Computed values

clean (0001) surface of ruthenium, band of the C-H stretch of CH bonded to two C and Ru (4 modes per cell) at the reacting site before the step C5H5* + H* → CpH (earlier: CpH dissociates at a bond to H), cell area 1.0 nm²
functional: r2SCAN+rVV10
mean length of the stretching bonds: 1.084 Å
Cartesian force constant between the bond's two atoms (along the bond): 32.8 eV/Å²